Relaxed structures from a DFT study of W substituting for Sc at the Σ5 (310)[001] symmetric tilt grain boundary in L12 Al3Sc

They can include metastable forms and reference structures, such as a clean host or a free molecule. Learned potentials proposed many of the starting structures, and made any amorphous part.

A bicrystal and its third vector (Al132Sc43W), relaxed in r2SCAN:
176
Lattice="8.1732 0 0 4.0866 12.923 -0.0134 0 -0.0303 29.0924" pbc="T T T"
Al 3.064 8.679 0.647
Al 7.15 8.68 0.648
Al 3.064 2.187 0.864
Al 7.151 2.185 0.866
Al 1.021 0.281 1.245
Al 5.107 0.281 1.245
Al 5.108 6.667 1.207
Al 9.193 6.667 1.207
Al 3.064 4.718 1.859
Al 7.151 4.72 1.859
Sc 7.151 11.262 1.944
Sc 11.237 11.262 1.944
Al 5.108 9.309 2.429
Al 9.194 9.309 2.429
Al 1.02 2.926 2.503
Al 5.108 2.926 2.503
Sc 3.064 7.356 3.212
Sc 7.151 7.358 3.215
Al 3.064 0.921 3.251
Al 7.151 0.921 3.252
Al 5.106 11.908 3.849
Al 9.195 11.908 3.849
Al 5.108 5.434 3.853
Al 9.193 5.434 3.853
Sc 3.064 3.524 4.533
Sc 7.151 3.525 4.534
Al 7.151 9.946 4.491
Al 11.237 9.947 4.486
Al 1.02 1.568 5.148
Al 5.108 1.568 5.147
Al 5.106 8.019 5.143
Al 9.195 8.019 5.143
Al 3.064 6.09 5.81
Al 7.151 6.092 5.81
Sc 7.151 12.543 5.79
Sc 11.237 12.543 5.79
Al 5.109 10.597 6.433
Al 9.192 10.597 6.433
Al 5.104 4.159 6.467
Al 9.197 4.159 6.467
Al 3.064 2.207 7.106
Al 7.151 2.213 7.1
Sc 3.064 8.659 7.09
Sc 7.151 8.663 7.119
Al 1.025 0.265 7.72
Al 5.103 0.265 7.72
Al 5.106 6.736 7.744
Al 9.195 6.736 7.744
Sc 3.064 4.809 8.421
Sc 7.151 4.807 8.417
Al 7.151 11.24 8.362
Al 11.237 11.231 8.369
Al 1.023 2.848 9.046
Al 5.105 2.848 9.046
Al 5.074 9.302 9.048
Al 9.227 9.302 9.048
Sc 7.151 0.888 9.633
Sc 3.064 0.869 9.667
Al 7.151 7.367 9.72
Al 3.064 7.432 9.764
Al 5.103 5.48 10.343
Al 9.199 5.48 10.342
Al 5.084 11.87 10.278
Al 9.217 11.87 10.277
W 11.237 10.023 10.807
Sc 7.151 9.936 10.889
Al 3.064 3.423 10.985
Al 7.151 3.434 10.982
Al 1.012 1.498 11.614
Al 5.116 1.498 11.614
Al 5.021 8.111 11.736
Al 9.281 8.111 11.736
Al 11.237 12.458 12.221
Sc 3.064 5.977 12.341
Sc 7.151 6.042 12.309
Al 7.151 12.42 12.298
Al 5.117 4.024 12.657
Al 9.184 4.024 12.656
Al 5.038 10.614 12.711
Al 9.264 10.614 12.711
Sc 3.064 2.165 13.73
Sc 7.151 2.211 13.765
Al 0.988 0.128 13.961
Al 5.14 0.128 13.961
Al 5.1 6.772 14.139
Al 9.201 6.772 14.139
Sc 3.064 8.875 14.095
Sc 7.151 8.931 14.072
Al 5.097 4.197 15.189
Al 9.204 4.197 15.189
Al 5.078 10.682 15.375
Al 9.223 10.682 15.375
Al 3.064 6.207 15.738
Al 7.151 6.202 15.72
Al 7.15 12.549 15.721
Al 11.237 12.592 15.781
Al 5.109 8.157 16.39
Al 9.193 8.157 16.39
Sc 1.03 1.594 16.463
Sc 5.098 1.594 16.463
Al 3.064 3.558 16.965
Al 7.15 3.555 16.952
Al 7.151 9.944 17.019
Al 11.237 9.945 17.036
Sc 5.111 5.511 17.746
Sc 9.19 5.511 17.746
Al 5.112 11.939 17.774
Al 9.189 11.939 17.774
Al 3.064 0.957 18.374
Al 7.151 0.956 18.369
Al 3.064 7.433 18.384
Al 7.151 7.438 18.382
Al 1.018 2.915 19.012
Al 5.11 2.915 19.012
Sc 5.109 9.347 19.064
Sc 9.192 9.347 19.064
Al 3.064 4.848 19.672
Al 7.151 4.852 19.673
Al 7.151 11.298 19.678
Al 11.237 11.301 19.672
Sc 1.021 0.319 20.308
Sc 5.107 0.319 20.308
Al 5.108 6.784 20.339
Al 9.194 6.784 20.339
Al 3.064 2.266 20.953
Al 7.151 2.266 20.956
Al 3.064 8.712 20.995
Al 7.151 8.712 20.996
Sc 5.108 4.209 21.63
Sc 9.193 4.209 21.63
Al 5.107 10.66 21.634
Al 9.194 10.66 21.634
Al 3.064 6.143 22.268
Al 7.151 6.144 22.269
Al 7.151 12.596 22.255
Al 11.237 12.597 22.254
Al 1.022 1.62 22.892
Al 5.105 1.62 22.892
Sc 5.107 8.079 22.945
Sc 9.194 8.079 22.945
Al 3.064 3.573 23.567
Al 7.151 3.573 23.566
Al 7.151 10.02 23.589
Al 11.237 10.02 23.588
Sc 5.107 11.973 24.196
Sc 9.194 11.973 24.196
Al 5.108 5.507 24.265
Al 9.193 5.507 24.265
Al 3.064 0.969 24.821
Al 7.151 0.967 24.821
Al 3.064 7.399 24.884
Al 7.151 7.398 24.884
Sc 1.021 2.91 25.432
Sc 5.107 2.91 25.432
Al 5.107 9.428 25.535
Al 9.194 9.428 25.535
Al 7.151 11.347 26.171
Al 11.237 11.347 26.17
Al 3.064 4.804 26.285
Al 7.15 4.806 26.283
Al 1.021 0.388 26.84
Al 5.107 0.388 26.84
Sc 5.107 6.844 26.888
Sc 9.194 6.844 26.888
Al 3.064 8.831 27.208
Al 7.151 8.83 27.207
Al 3.064 2.2 27.311
Al 7.151 2.2 27.311
Sc 5.108 10.636 28.318
Sc 9.193 10.636 28.318
Al 7.151 12.68 28.549
Al 11.237 12.679 28.548
Sc 5.108 3.932 28.665
Sc 9.193 3.932 28.665
Al 3.064 6.063 28.71
Al 7.151 6.063 28.71

A bicrystal and its third vector (Al66Sc21W), relaxed in r2SCAN:
88
Lattice="4.0866 0 0 0 12.923 -0.0144 0.0002 -0.0324 29.0227" pbc="T T T"
Al 3.065 8.686 0.665
Al 3.065 2.191 0.882
Al 1.021 6.673 1.221
Al 1.021 0.284 1.262
Al 3.065 4.727 1.873
Sc 3.065 11.264 1.964
Al 1.021 9.312 2.444
Al 1.021 2.934 2.518
Sc 3.065 7.364 3.228
Al 3.065 0.929 3.267
Al 1.021 5.444 3.869
Al 1.021 11.914 3.865
Sc 3.065 3.537 4.549
Al 3.065 9.949 4.508
Al 1.021 1.576 5.161
Al 1.021 8.031 5.16
Al 3.065 6.108 5.827
Sc 3.065 12.544 5.808
Al 1.021 4.174 6.482
Al 1.021 10.599 6.458
Al 3.065 2.22 7.113
Sc 3.065 8.675 7.126
Al 1.021 0.263 7.727
Al 1.021 6.766 7.774
Sc 3.065 4.837 8.431
Al 3.065 11.228 8.381
Al 1.021 2.852 9.039
Al 1.021 9.324 9.122
Sc 3.065 0.867 9.636
Al 3.065 7.445 9.775
Al 1.022 5.508 10.345
Al 1.021 11.82 10.274
W 3.065 10.016 10.813
Al 3.065 3.417 10.957
Al 1.021 1.465 11.582
Al 1.021 8.155 11.686
Al 3.065 12.406 12.22
Sc 3.065 5.971 12.325
Al 1.022 3.992 12.614
Al 1.021 10.582 12.622
Sc 3.065 2.158 13.702
Al 1.021 0.094 13.908
Sc 3.065 8.918 13.998
Al 1.021 6.801 14.085
Al 1.021 4.218 15.13
Al 1.021 10.668 15.31
Al 3.065 6.206 15.668
Al 3.065 12.565 15.701
Al 1.021 8.158 16.34
Sc 1.021 1.6 16.401
Al 3.065 3.561 16.905
Al 3.065 9.949 16.968
Sc 1.021 5.514 17.695
Al 1.021 11.943 17.713
Al 3.065 0.959 18.315
Al 3.065 7.438 18.327
Al 1.021 2.914 18.956
Sc 1.021 9.35 19.006
Al 3.065 4.851 19.618
Al 3.065 11.302 19.62
Sc 1.022 0.319 20.254
Al 1.021 6.787 20.283
Al 3.065 2.266 20.899
Al 3.065 8.714 20.941
Sc 1.022 4.209 21.573
Al 1.022 10.661 21.579
Al 3.065 6.145 22.213
Al 3.065 12.596 22.2
Al 1.022 1.619 22.838
Sc 1.022 8.08 22.89
Al 3.065 3.573 23.513
Al 3.065 10.019 23.533
Sc 1.022 11.971 24.142
Al 1.022 5.507 24.208
Al 3.065 0.966 24.77
Al 3.065 7.399 24.829
Sc 1.022 2.909 25.381
Al 1.022 9.428 25.481
Al 3.065 11.346 26.119
Al 3.065 4.805 26.229
Al 1.022 0.386 26.788
Sc 1.022 6.841 26.829
Al 3.065 8.828 27.155
Al 3.065 2.198 27.259
Sc 1.022 10.636 28.27
Al 3.065 12.677 28.498
Sc 1.022 3.935 28.611
Al 3.065 6.066 28.653
